When Li$_2$ZnGe (No. 216) is calculated with r²SCAN, the effective e$_{33}$ along the optimum direction is 1.05 C m⁻², the largest longitudinal piezoelectric charge coefficient is 7.6 pC/N, the largest piezoelectric shear constant d is 13.2 pC/N, the abs(d$_h$) is 0.0 pC/N, the maximum g$_{33}$ over all directions is 25.9 mV m/N and the largest squared electromechanical coupling coefficient for thickness vibration is 2.6 %.

When MgGeF$_4$ (No. 5) is calculated with r²SCAN+rVV10 and r²SCAN, the effective e$_{33}$ along the optimum direction is 0.15 C m⁻², the abs(d$_h$) is 1.0 pC/N, the largest squared electromechanical coupling coefficient for thickness vibration is 1.2 % and the maximum effective transverse piezoelectric stress constant of a clamped thin film is 0.50 C m⁻².

We ran r²SCAN+rVV10 and HSE06 on C8H8Cl2CoN4 (I4122) and found that its effective e$_{33}$ along the optimum direction is 0.00 C m⁻², its largest longitudinal piezoelectric charge coefficient is 0.0 pC/N, its abs(d$_h$) is 0.0 pC/N, its maximum g$_{33}$ over all directions is 0.0 mV m/N, its largest squared electromechanical coupling coefficient for thickness vibration is 0.0 % and its k²_max (thickness-shear mode) is 0.1 %.

We ran r²SCAN on Be2GeSiN4 (I-4) and found that its effective e$_{33}$ along the optimum direction is 0.10 C m⁻², its largest longitudinal piezoelectric charge coefficient is 0.2 pC/N, its largest piezoelectric shear constant d is 0.5 pC/N, its abs(d$_h$) is 0.0 pC/N, its maximum g$_{33}$ over all directions is 3.2 mV m/N and its largest squared electromechanical coupling coefficient for thickness vibration is 0.0 %.

We ran r²SCAN+U and HSE06 on YTiSi$_2$O$_7$ (No. 5) and found that its effective e$_{33}$ along the optimum direction is 0.86 C m⁻², its largest longitudinal piezoelectric charge coefficient is 7.4 pC/N, its largest piezoelectric shear constant d is 16.0 pC/N, its abs(d$_h$) is 2.7 pC/N, its maximum g$_{33}$ over all directions is 77.0 mV m/N and its largest squared electromechanical coupling coefficient for thickness vibration is 3.9 %.

When wurtzite gallium monoarsenide (No. 186) is calculated with r²SCAN, the effective e$_{33}$ along the optimum direction is 0.31 C m⁻², the largest longitudinal piezoelectric charge coefficient is 2.2 pC/N, the largest piezoelectric shear constant d is 2.7 pC/N, the abs(d$_h$) is 0.6 pC/N, the maximum g$_{33}$ over all directions is 18.2 mV m/N and the largest squared electromechanical coupling coefficient for thickness vibration is 0.5 %.

We ran r²SCAN on Ca$_4$Mg$_3$H$_{14}$ (No. 189) and found that its effective e$_{33}$ along the optimum direction is 0.58 C m⁻², its largest longitudinal piezoelectric charge coefficient is 8.5 pC/N, its largest piezoelectric shear constant d is 16.9 pC/N, its abs(d$_h$) is 0.0 pC/N, its maximum g$_{33}$ over all directions is 62.5 mV m/N and its largest squared electromechanical coupling coefficient for thickness vibration is 2.8 %.

We ran r²SCAN on SrCaZn2F8 (I-4) and found that its effective e$_{33}$ along the optimum direction is 0.17 C m⁻², its largest longitudinal piezoelectric charge coefficient is 3.6 pC/N, its largest piezoelectric shear constant d is 8.1 pC/N, its abs(d$_h$) is 0.0 pC/N, its maximum g$_{33}$ over all directions is 34.8 mV m/N and its largest squared electromechanical coupling coefficient for thickness vibration is 0.3 %.

We ran r²SCAN+U and HSE06 on Ca2Mn2Si4O11(OH)4·2H2O (C2) and found that its effective e$_{33}$ along the optimum direction is 0.16 C m⁻², its largest longitudinal piezoelectric charge coefficient is 1.8 pC/N, its largest piezoelectric shear constant d is 3.3 pC/N, its abs(d$_h$) is 0.7 pC/N, its maximum g$_{33}$ over all directions is 29.2 mV m/N and its largest squared electromechanical coupling coefficient for thickness vibration is 0.3 %.

We ran r²SCAN+rVV10 and r²SCAN on SnSb$_2$Se$_5$ (No. 1) and found that its effective e$_{33}$ along the optimum direction is 0.42 C m⁻², its largest longitudinal piezoelectric charge coefficient is 26.8 pC/N, its abs(d$_h$) is 20.0 pC/N, its maximum g$_{33}$ over all directions is 314 mV m/N, its largest squared electromechanical coupling coefficient for thickness vibration is 6.8 % and its k²_max (thickness-shear mode) is 9.8 %.

We ran r²SCAN+U and HSE06 on Ba$_3$MgMo$_2$O$_9$ (No. 5) and found that its effective e$_{33}$ along the optimum direction is 0.79 C m⁻², its largest longitudinal piezoelectric charge coefficient is 3.7 pC/N, its largest piezoelectric shear constant d is 6.2 pC/N, its abs(d$_h$) is 4.6 pC/N, its maximum g$_{33}$ over all directions is 17.2 mV m/N and its largest squared electromechanical coupling coefficient for thickness vibration is 1.2 %.

We ran r²SCAN on tellurium pentoxide (No. 4) and found that its effective e$_{33}$ along the optimum direction is 1.23 C m⁻², its largest longitudinal piezoelectric charge coefficient is 17.8 pC/N, its largest piezoelectric shear constant d is 31.2 pC/N, its abs(d$_h$) is 14.1 pC/N, its maximum g$_{33}$ over all directions is 115 mV m/N and its largest squared electromechanical coupling coefficient for thickness vibration is 12.1 %.